First-principles data

With HSE06 ΔSCF on r2SCAN+rVV10 geometries, we obtain for an In atom (bonded to 2 O of the surface) of intact adsorbed InCp on a-InGaZnO<sub>4</sub> functionalized with OH at 6.9 groups/nm² (adsorption density 0.86 nm⁻²) (remark: not checked against measurements; one small patch, and a learned potential made the glass; the surface is metastable, as it has a lower form; partly dissociated, with a bond stretched by over 18%) a core-level In 3d5/2 binding-energy shift (relative to In bonded to 5 C in gaseous InCp) of -1.05 eV. Calculations on In 3-atom cluster on dimerized Si(100)-(2×1) carrying a single H on every dimer atom (unreacted with the surface) with PBEsol (remark: the same calculation in r2SCAN+rVV10 missed its lab check; rests on an intact structure that is metastable against reacting with the surface; the flat form isn't level) yield an energy of the heaped or upright form less the flat-lying form of 0.85 eV. Calculations on a C atom (in C7H11NZr; bonded to 3 H and N; one of 2 alike) of the adsorbed product of the step O-H* + O-Zr(C5H5)(NMe2)2* → (O)2Zr(C5H5)(NMe2)* + HNMe2 (earlier: ZrCp(NMe2)3 binds at O-H and loses NMe2 as HNMe2) on a-SiO<sub>2</sub> functionalized with OH at 4.1 groups/nm² (adsorption density 0.69 nm⁻²) with PBEsol ΔSCF on r2SCAN+rVV10 geometries (remark: its lab check passed, but had no case like this; one small patch, and a learned potential made the glass; the surface is metastable, as it has a lower form; the product may have lower forms) yield a C 1s binding energy (referenced to the vacuum level of the adsorbate-free surface, calibrated to one measured line) of 291.23 eV. With PBEsol, we obtain for Si_ad on Si/Ta-terminated Ta<sub>2</sub>Si(101) (CuAl<sub>2</sub> type) (without reconstruction, thermodynamically most stable termination) (remark: not checked against measurements; this ideal face wouldn't be stable in equilibrium) an effective formation energy, measured from the perfectly stoichiometric bulk crystal at 300 °C of -1.30 eV.